Relaxed structures from a DFT study of Hf(N(CH3)2)Cp(NH) adsorbed on Hf/N-terminated HfN(100)

They can include metastable forms and reference structures, such as a clean host or a free molecule. Learned potentials proposed many of the starting structures, and made any amorphous part.

A slab (C7H12Hf61N62), relaxed in rev-vdW-DF2 with the first 60 atoms held:
142
Lattice="13.205 0 0 -6.2141 11.6514 0 0 0 25" pbc="T T F"
N 0.01 0 6
Hf 8.166 0.388 6
N 3.117 0.777 6
Hf 11.273 1.165 6
N 6.224 1.554 6
Hf 1.175 1.942 6
N 9.331 2.33 6
Hf 4.282 2.719 6
N -0.767 3.107 6
Hf 7.389 3.495 6
N 2.34 3.884 6
Hf 10.496 4.272 6
N 5.447 4.661 6
Hf 0.398 5.049 6
N 8.554 5.437 6
Hf 3.505 5.826 6
N -1.544 6.214 6
Hf 6.613 6.603 6
N 1.563 6.991 6
Hf -3.485 7.379 6
N 4.671 7.768 6
Hf -0.378 8.156 6
N 7.778 8.544 6
Hf 2.729 8.933 6
N -2.32 9.321 6
Hf 5.836 9.71 6
N 0.787 10.098 6
Hf -4.262 10.486 6
N 3.894 10.875 6
Hf -1.155 11.263 6
Hf 0.01 0 8.265
N 8.166 0.388 8.265
Hf 3.117 0.777 8.265
N 11.273 1.165 8.265
Hf 6.224 1.554 8.265
N 1.175 1.942 8.265
Hf 9.331 2.33 8.265
N 4.282 2.719 8.265
Hf -0.767 3.107 8.265
N 7.389 3.495 8.265
Hf 2.34 3.884 8.265
N 10.496 4.272 8.265
Hf 5.447 4.661 8.265
N 0.398 5.049 8.265
Hf 8.554 5.437 8.265
N 3.505 5.826 8.265
Hf -1.544 6.214 8.265
N 6.613 6.603 8.265
Hf 1.563 6.991 8.265
N -3.485 7.379 8.265
Hf 4.671 7.768 8.265
N -0.378 8.156 8.265
Hf 7.778 8.544 8.265
N 2.729 8.933 8.265
Hf -2.32 9.321 8.265
N 5.836 9.71 8.265
Hf 0.787 10.098 8.265
N -4.262 10.486 8.265
Hf 3.894 10.875 8.265
N -1.155 11.263 8.265
Hf 8.167 0.393 10.523
Hf 11.269 1.161 10.536
Hf 1.174 1.935 10.528
Hf 4.298 2.727 10.523
Hf 10.479 4.273 10.516
Hf 0.399 5.048 10.527
Hf 3.52 5.811 10.532
Hf 6.621 6.572 10.521
Hf -3.498 7.355 10.53
Hf -0.378 8.155 10.524
Hf 2.726 8.928 10.527
Hf 5.838 9.708 10.531
Hf -4.262 10.485 10.524
Hf -1.149 11.267 10.53
N 3.123 0.78 10.566
N 6.232 1.566 10.594
N 9.324 2.339 10.591
N -0.773 3.107 10.574
N 2.344 3.878 10.562
N 5.439 4.664 10.558
N 8.563 5.443 10.57
N -1.548 6.209 10.57
N 1.569 6.984 10.567
N 4.678 7.756 10.573
N 7.775 8.532 10.574
N -2.326 9.313 10.574
N 0.789 10.099 10.562
N 3.891 10.87 10.561
N -6.204 11.648 10.563
Hf 7.388 3.519 10.661
Hf 3.1 0.766 12.713
Hf -0.751 3.101 12.715
Hf 2.327 3.876 12.708
Hf -1.525 6.213 12.713
Hf 1.561 6.986 12.715
Hf 4.663 7.773 12.71
Hf 7.775 8.558 12.715
Hf -2.312 9.322 12.718
Hf 0.795 10.076 12.712
Hf 3.899 10.851 12.71
Hf -6.207 11.645 12.72
N 8.172 0.356 12.826
Hf 6.205 1.499 12.774
Hf 9.368 2.284 12.77
N 4.256 2.7 12.794
N 10.532 4.264 12.777
N 3.486 5.829 12.829
N 6.604 6.619 12.784
N -3.469 7.397 12.819
N 11.279 1.155 12.873
N 1.177 1.931 12.864
N 7.393 3.51 12.888
Hf 5.418 4.651 12.858
N 0.397 5.042 12.862
N -0.381 8.15 12.857
N 2.729 8.919 12.862
N 5.839 9.698 12.866
N -4.261 10.477 12.855
N -1.155 11.251 12.869
Hf 8.575 5.461 12.962
N 8.487 5.241 15.036
Hf 7.39 3.544 15.098
N 5.392 4.588 15.162
H 4.237 2.815 15.365
H 3.287 4.339 15.437
H 6.249 6.512 15.41
H 9.567 1.201 15.483
H 4.451 6.453 15.593
H 6.988 0.398 15.705
C 4.251 3.853 15.723
H 9.042 5.655 15.786
C 5.408 5.922 15.793
C 8.781 1.718 16.036
C 7.426 1.274 16.181
H 4.278 3.852 16.831
C 8.964 2.833 16.906
H 5.51 5.845 16.894
H 9.886 3.396 17.024
C 6.79 2.128 17.118
H 5.754 2.053 17.441
C 7.736 3.089 17.568
H 7.549 3.885 18.286

A slab (C7H12Hf61N62), relaxed in rev-vdW-DF2 with the first 60 atoms held:
142
Lattice="13.205 0 0 -6.2141 11.6514 0 0 0 25" pbc="T T F"
N 0.01 0 6
Hf 8.166 0.388 6
N 3.117 0.777 6
Hf 11.273 1.165 6
N 6.224 1.554 6
Hf 1.175 1.942 6
N 9.331 2.33 6
Hf 4.282 2.719 6
N -0.767 3.107 6
Hf 7.389 3.495 6
N 2.34 3.884 6
Hf 10.496 4.272 6
N 5.447 4.661 6
Hf 0.398 5.049 6
N 8.554 5.437 6
Hf 3.505 5.826 6
N -1.544 6.214 6
Hf 6.613 6.603 6
N 1.563 6.991 6
Hf -3.485 7.379 6
N 4.671 7.768 6
Hf -0.378 8.156 6
N 7.778 8.544 6
Hf 2.729 8.933 6
N -2.32 9.321 6
Hf 5.836 9.71 6
N 0.787 10.098 6
Hf -4.262 10.486 6
N 3.894 10.875 6
Hf -1.155 11.263 6
Hf 0.01 0 8.265
N 8.166 0.388 8.265
Hf 3.117 0.777 8.265
N 11.273 1.165 8.265
Hf 6.224 1.554 8.265
N 1.175 1.942 8.265
Hf 9.331 2.33 8.265
N 4.282 2.719 8.265
Hf -0.767 3.107 8.265
N 7.389 3.495 8.265
Hf 2.34 3.884 8.265
N 10.496 4.272 8.265
Hf 5.447 4.661 8.265
N 0.398 5.049 8.265
Hf 8.554 5.437 8.265
N 3.505 5.826 8.265
Hf -1.544 6.214 8.265
N 6.613 6.603 8.265
Hf 1.563 6.991 8.265
N -3.485 7.379 8.265
Hf 4.671 7.768 8.265
N -0.378 8.156 8.265
Hf 7.778 8.544 8.265
N 2.729 8.933 8.265
Hf -2.32 9.321 8.265
N 5.836 9.71 8.265
Hf 0.787 10.098 8.265
N -4.262 10.486 8.265
Hf 3.894 10.875 8.265
N -1.155 11.263 8.265
Hf 8.178 0.412 10.53
Hf 11.265 1.196 10.52
Hf 1.161 1.956 10.531
Hf 4.282 2.72 10.527
Hf 7.407 3.494 10.516
Hf 0.383 5.041 10.523
Hf 3.507 5.833 10.527
Hf 6.616 6.606 10.536
Hf -3.486 7.375 10.523
Hf -0.385 8.152 10.53
Hf 2.729 8.934 10.525
Hf 5.834 9.711 10.531
Hf -4.259 10.491 10.527
Hf -1.155 11.264 10.524
N 0.003 0.011 10.573
N 3.112 0.783 10.567
N 6.228 1.558 10.57
N 9.323 2.325 10.57
N -0.759 3.103 10.558
N 2.337 3.889 10.562
N 5.454 4.66 10.574
N 8.562 5.429 10.591
N -1.552 6.201 10.594
N 1.557 6.988 10.566
N 4.67 7.771 10.563
N 7.78 8.549 10.561
N -2.322 9.319 10.561
N 0.792 10.106 10.574
N 3.897 10.887 10.574
Hf 10.497 4.248 10.661
Hf 3.12 0.781 12.715
Hf 6.206 1.555 12.712
Hf 2.353 3.892 12.708
Hf 5.432 4.667 12.715
Hf 1.58 7.001 12.713
Hf 4.673 7.774 12.72
Hf 7.772 8.568 12.711
Hf -2.328 9.343 12.712
Hf 0.778 10.097 12.718
Hf 3.896 10.861 12.714
Hf -6.196 11.646 12.71
N 8.15 0.37 12.819
N 11.282 1.149 12.783
N 1.194 1.938 12.829
N 7.354 3.504 12.777
N 0.425 5.067 12.794
Hf 8.517 5.484 12.77
Hf -1.525 6.269 12.775
N -3.492 7.411 12.826
N 4.284 2.725 12.862
Hf -0.737 3.116 12.858
N 10.493 4.257 12.887
N 3.503 5.836 12.864
N 6.607 6.613 12.873
N -0.378 8.168 12.869
N 2.727 8.941 12.855
N 5.832 9.721 12.866
N -4.263 10.5 12.862
N -1.153 11.269 12.857
Hf 9.311 2.307 12.963
N 9.399 2.527 15.035
Hf 10.497 4.224 15.098
N -0.712 3.176 15.161
H 11.633 1.253 15.407
H 1.394 3.419 15.439
H 0.449 4.946 15.364
H 8.301 6.543 15.504
H 0.226 1.31 15.591
C 0.431 3.907 15.723
H -2.333 7.377 15.696
C -0.731 1.842 15.791
H 8.847 2.112 15.787
C 9.099 6.038 16.051
C -2.755 6.497 16.18
H 0.402 3.91 16.831
H -0.833 1.917 16.892
C 8.939 4.921 16.923
H 8.025 4.347 17.055
C -2.098 5.652 17.108
H -1.059 5.739 17.418
C 10.178 4.679 17.571
H 10.383 3.888 18.288

A slab (C7H12Hf61N62), relaxed in rev-vdW-DF2 with the first 60 atoms held:
142
Lattice="13.205 0 0 -6.2141 11.6514 0 0 0 25" pbc="T T F"
N 0.01 0 6
Hf 8.166 0.388 6
N 3.117 0.777 6
Hf 11.273 1.165 6
N 6.224 1.554 6
Hf 1.175 1.942 6
N 9.331 2.33 6
Hf 4.282 2.719 6
N -0.767 3.107 6
Hf 7.389 3.495 6
N 2.34 3.884 6
Hf 10.496 4.272 6
N 5.447 4.661 6
Hf 0.398 5.049 6
N 8.554 5.437 6
Hf 3.505 5.826 6
N -1.544 6.214 6
Hf 6.613 6.603 6
N 1.563 6.991 6
Hf -3.485 7.379 6
N 4.671 7.768 6
Hf -0.378 8.156 6
N 7.778 8.544 6
Hf 2.729 8.933 6
N -2.32 9.321 6
Hf 5.836 9.71 6
N 0.787 10.098 6
Hf -4.262 10.486 6
N 3.894 10.875 6
Hf -1.155 11.263 6
Hf 0.01 0 8.265
N 8.166 0.388 8.265
Hf 3.117 0.777 8.265
N 11.273 1.165 8.265
Hf 6.224 1.554 8.265
N 1.175 1.942 8.265
Hf 9.331 2.33 8.265
N 4.282 2.719 8.265
Hf -0.767 3.107 8.265
N 7.389 3.495 8.265
Hf 2.34 3.884 8.265
N 10.496 4.272 8.265
Hf 5.447 4.661 8.265
N 0.398 5.049 8.265
Hf 8.554 5.437 8.265
N 3.505 5.826 8.265
Hf -1.544 6.214 8.265
N 6.613 6.603 8.265
Hf 1.563 6.991 8.265
N -3.485 7.379 8.265
Hf 4.671 7.768 8.265
N -0.378 8.156 8.265
Hf 7.778 8.544 8.265
N 2.729 8.933 8.265
Hf -2.32 9.321 8.265
N 5.836 9.71 8.265
Hf 0.787 10.098 8.265
N -4.262 10.486 8.265
Hf 3.894 10.875 8.265
N -1.155 11.263 8.265
Hf 8.164 0.395 10.533
Hf 11.275 1.185 10.517
Hf 1.151 1.953 10.527
Hf 4.28 2.714 10.524
Hf 7.393 3.498 10.523
Hf 0.368 5.039 10.521
Hf 3.502 5.827 10.53
Hf 6.612 6.599 10.534
Hf -3.48 7.365 10.521
Hf -0.392 8.14 10.533
Hf 2.726 8.932 10.528
Hf 5.83 9.705 10.526
Hf -4.262 10.487 10.525
Hf -1.155 11.263 10.527
N 0.004 0.002 10.572
N 3.107 0.78 10.57
N 6.224 1.556 10.559
N 9.34 2.341 10.589
N -0.759 3.098 10.573
N 2.329 3.885 10.575
N 5.445 4.657 10.564
N 8.565 5.432 10.595
N -1.542 6.22 10.556
N 1.552 6.981 10.572
N 4.667 7.767 10.561
N 7.78 8.541 10.568
N -2.323 9.316 10.56
N 0.783 10.091 10.57
N 3.894 10.884 10.573
Hf 10.519 4.274 10.661
Hf 3.116 0.772 12.715
Hf 6.2 1.55 12.71
Hf 2.351 3.884 12.713
Hf 5.427 4.655 12.714
Hf 1.574 6.999 12.712
Hf 4.667 7.762 12.718
Hf 7.766 8.555 12.713
Hf -2.329 9.336 12.709
Hf 0.781 10.104 12.717
Hf 3.89 10.855 12.716
Hf 6.999 11.633 12.712
N 11.264 1.131 12.775
N 1.19 1.924 12.823
Hf 9.284 2.296 12.768
N 7.356 3.491 12.826
N 0.414 5.058 12.783
Hf 8.497 5.458 12.775
N -3.503 7.407 12.793
N -0.373 8.175 12.826
N 8.157 0.384 12.872
N 4.27 2.714 12.859
N 10.509 4.272 12.888
N 3.493 5.824 12.865
Hf -1.553 6.243 12.854
N 6.597 6.604 12.875
N 2.72 8.931 12.858
N 5.825 9.71 12.86
N -4.269 10.485 12.863
N -1.159 11.26 12.861
Hf -0.743 3.086 12.966
N -0.972 3.177 15.038
Hf 10.543 4.284 15.099
N -1.608 6.277 15.158
H 0.31 5.407 15.408
H -3.374 7.442 15.363
H -1.845 8.386 15.412
H 8.113 2.209 15.482
H 0.265 7.208 15.574
C -2.333 7.427 15.713
H -0.565 2.617 15.79
H 7.433 4.815 15.777
C -0.272 6.256 15.785
C 8.673 2.955 16.047
C 8.296 4.327 16.225
H -2.325 7.413 16.82
C 9.795 2.704 16.89
H -0.346 6.166 16.887
H 10.318 1.755 16.978
C 9.195 4.903 17.159
H 9.173 5.933 17.507
C 10.12 3.905 17.571
H 10.937 4.04 18.276

A slab (C7H12Hf61N62), relaxed in rev-vdW-DF2 with the first 60 atoms held:
142
Lattice="13.205 0 0 -6.2141 11.6514 0 0 0 25" pbc="T T F"
N 0.01 0 6
Hf 8.166 0.388 6
N 3.117 0.777 6
Hf 11.273 1.165 6
N 6.224 1.554 6
Hf 1.175 1.942 6
N 9.331 2.33 6
Hf 4.282 2.719 6
N -0.767 3.107 6
Hf 7.389 3.495 6
N 2.34 3.884 6
Hf 10.496 4.272 6
N 5.447 4.661 6
Hf 0.398 5.049 6
N 8.554 5.437 6
Hf 3.505 5.826 6
N -1.544 6.214 6
Hf 6.613 6.603 6
N 1.563 6.991 6
Hf -3.485 7.379 6
N 4.671 7.768 6
Hf -0.378 8.156 6
N 7.778 8.544 6
Hf 2.729 8.933 6
N -2.32 9.321 6
Hf 5.836 9.71 6
N 0.787 10.098 6
Hf -4.262 10.486 6
N 3.894 10.875 6
Hf -1.155 11.263 6
Hf 0.01 0 8.265
N 8.166 0.388 8.265
Hf 3.117 0.777 8.265
N 11.273 1.165 8.265
Hf 6.224 1.554 8.265
N 1.175 1.942 8.265
Hf 9.331 2.33 8.265
N 4.282 2.719 8.265
Hf -0.767 3.107 8.265
N 7.389 3.495 8.265
Hf 2.34 3.884 8.265
N 10.496 4.272 8.265
Hf 5.447 4.661 8.265
N 0.398 5.049 8.265
Hf 8.554 5.437 8.265
N 3.505 5.826 8.265
Hf -1.544 6.214 8.265
N 6.613 6.603 8.265
Hf 1.563 6.991 8.265
N -3.485 7.379 8.265
Hf 4.671 7.768 8.265
N -0.378 8.156 8.265
Hf 7.778 8.544 8.265
N 2.729 8.933 8.265
Hf -2.32 9.321 8.265
N 5.836 9.71 8.265
Hf 0.787 10.098 8.265
N -4.262 10.486 8.265
Hf 3.894 10.875 8.265
N -1.155 11.263 8.265
Hf 8.166 0.406 10.523
Hf 11.253 1.171 10.531
Hf 1.173 1.937 10.527
Hf 4.285 2.722 10.523
Hf 10.465 4.265 10.521
Hf 0.396 5.05 10.531
Hf 3.504 5.821 10.536
Hf 6.622 6.588 10.516
Hf -3.501 7.357 10.53
Hf -0.38 8.155 10.524
Hf 2.723 8.928 10.527
Hf 5.835 9.709 10.526
Hf -4.263 10.486 10.524
Hf -1.155 11.27 10.53
N 0.002 0.002 10.567
N 3.118 0.779 10.561
N 6.231 1.567 10.594
N 9.338 2.325 10.557
N -0.78 3.108 10.573
N 2.338 3.879 10.561
N 5.458 4.658 10.591
N 8.555 5.447 10.57
N -1.553 6.206 10.574
N 1.56 6.989 10.563
N 4.674 7.762 10.574
N 7.775 8.538 10.57
N -2.325 9.312 10.574
N 0.786 10.105 10.566
N 3.887 10.875 10.562
Hf 7.411 3.506 10.661
Hf 3.094 0.773 12.712
Hf -0.758 3.103 12.71
Hf 2.317 3.877 12.711
Hf -1.53 6.218 12.715
Hf 1.559 6.985 12.72
Hf 4.658 7.779 12.715
Hf 7.768 8.56 12.713
Hf -2.323 9.329 12.718
Hf 0.785 10.078 12.713
Hf 3.893 10.859 12.708
Hf -6.207 11.646 12.715
N 8.162 0.356 12.794
N 11.285 1.15 12.829
Hf 6.185 1.511 12.774
N 4.251 2.709 12.825
N 10.515 4.272 12.784
Hf 5.389 4.672 12.77
N 6.589 6.63 12.777
N -3.478 7.401 12.819
N 1.163 1.936 12.862
Hf 9.338 2.299 12.857
N 7.401 3.505 12.887
N 0.386 5.046 12.866
N 3.493 5.826 12.873
N -0.387 8.153 12.855
N 2.718 8.93 12.864
N 5.831 9.705 12.862
N -4.266 10.481 12.857
N -1.166 11.257 12.868
Hf 8.564 5.466 12.964
N 8.41 5.282 15.037
Hf 7.432 3.512 15.098
N 9.297 2.247 15.161
H 10.076 0.277 15.442
H 8.285 0.388 15.362
H 10.586 3.912 15.408
H 4.364 4.395 15.52
H 11.385 2.3 15.589
C 9.19 0.895 15.723
H 4.796 1.724 15.659
C 10.465 2.892 15.791
H 8.519 5.962 15.79
C 5.178 3.905 16.058
C 5.386 2.49 16.158
H 9.171 0.92 16.831
H 10.35 2.945 16.892
C 6.099 4.539 16.943
C 6.438 2.273 17.082
H 6.191 5.611 17.096
H 6.835 1.303 17.371
C 6.88 3.534 17.57
H 7.677 3.698 18.291
